First-principles data

crystal	symmetry	system	theory	remark	result
rhombohedral RbIF₂	R3̄m	-	SevenNet-0 (machine-learned potential)	-	lowest optical phonon at the zone centre (negative if imaginary) 50.98 cm⁻¹
monoclinic Ti₂MoIrSi₄	Pm	-	PET-MAD-S 1.6 (machine-learned potential)	-	lowest optical phonon at the zone centre (negative if imaginary) 111.4 cm⁻¹
rhombohedral Na₂TaNbO₆	R3̄	-	SevenNet-0 (machine-learned potential)	-	lowest optical phonon at the zone centre (negative if imaginary) -122.5 cm⁻¹
orthorhombic Si₂As₂O	Cmc2₁	-	SevenNet-l3i5 (machine-learned potential)	-	lowest optical phonon at the zone centre (negative if imaginary) 69.73 cm⁻¹
NbCoSn	F-43m	-0.75% biaxial strain in the (001) plane	DFT (PBEsol)	-	lowest optical phonon at the zone centre (negative if imaginary) 209.2 cm⁻¹
WMoS4	-	sheet	DFT (PBE)	-	lowest optical phonon at the zone centre (negative if imaginary) 141.2 cm⁻¹
rhombohedral GaAlO₃	R3̄	under biaxial strain of +1.6% in the (0001) plane, other dimensions fixed	PET-MAD-S 1.6+D3(BJ) (machine-learned potential)	-	lowest optical phonon at the zone centre (negative if imaginary) 176.2 cm⁻¹
tetragonal NaBiF₂Br₂	P4mm	(001) biaxial strain, ε = -1%	DFT (PBE)	-	lowest optical phonon at the zone centre (negative if imaginary) -32.31 cm⁻¹
tetragonal Cd₂ZnS₂Se	I4̄m2	under biaxial strain of +1% in the (001) plane, other dimensions fixed	Stillinger-Weber (force field)	-	lowest optical phonon at the zone centre (negative if imaginary) 81.79 cm⁻¹
SnGeS2	P4/mmm	-	DFT (PBE)	-	lowest optical phonon at the zone centre (negative if imaginary) -168.7 cm⁻¹
cubic ordered AlAs₀.₇₅P₀.₂₅	P4̄3m	-	DFT (PBEsol)	-	lowest optical phonon at the zone centre (negative if imaginary) 93.96 cm⁻¹
CaCdSn2	P4/mmm	-	PET-OMat-S (machine-learned potential)	-	lowest optical phonon at the zone centre (negative if imaginary) 47.67 cm⁻¹
α′-Ag₃In	Pm3̄m	+1% uniaxial deformation along [001]	MACE-MPA-0 (machine-learned potential)	-	lowest optical phonon at the zone centre (negative if imaginary) 79.90 cm⁻¹
gamma-CuTi-type ZrAg	-	(100) biaxial strain, ε = -1%	DFT (r2SCAN)	-	lowest optical phonon at the zone centre (negative if imaginary) 124.9 cm⁻¹
orthorhombic HfTeO₄	Cmmm	-	DFT (PBE)	-	lowest optical phonon at the zone centre (negative if imaginary) -234.1 cm⁻¹; mean electronic relative permittivity 6.577; long-wavelength refractive index (mean over directions) 2.564
trigonal ordered Hg₀.₅Zn₀.₅S	P3m1	+1.5% uniaxial deformation along [112̄0]	SevenNet-l3i5 (machine-learned potential)	-	lowest optical phonon at the zone centre (negative if imaginary) 43.17 cm⁻¹
monoclinic RuCo	C2/m	-	MACE-MPA-0 (machine-learned potential)	-	lowest optical phonon at the zone centre (negative if imaginary) 131.1 cm⁻¹
willemite-II Si₃N₄	I4̄3d	+2% uniaxial deformation along [111]	DFT (PBEsol)	-	lowest optical phonon at the zone centre (negative if imaginary) 271.2 cm⁻¹
monoclinic LiAlBiNbO₆	Pm	-	CHGNet 0.3.0 (machine-learned potential)	doubtful: it relaxed to a cell whose proportions differ from the given one's by over 8%	lowest optical phonon at the zone centre (negative if imaginary) 60.65 cm⁻¹
rutile-type IrO₂	-	[001] axis strained by +2%, remaining dimensions unchanged	PET-OMAD-S (machine-learned potential)	-	lowest optical phonon at the zone centre (negative if imaginary) 175.1 cm⁻¹
hexagonal LiNa₂CuSe₂	P6̄m2	(0001) biaxial strain, ε = -1%	SevenNet-l3i5 (machine-learned potential)	-	lowest optical phonon at the zone centre (negative if imaginary) 54.05 cm⁻¹
monoclinic HfSSe	P2/m	(100) biaxial strain, ε = +0.75%	PET-OMat-S+D3(BJ) (machine-learned potential)	-	lowest optical phonon at the zone centre (negative if imaginary) 60.26 cm⁻¹
cubic Ba₂TiSnO₆	Fm3̄m	at a pressure of 8 GPa	DFT (PBE)	-	lowest optical phonon at the zone centre (negative if imaginary) 130.3 cm⁻¹
monoclinic As₃Sb	Pm	at a pressure of 1 GPa	DFT-LDA	-	lowest optical phonon at the zone centre (negative if imaginary) 64.50 cm⁻¹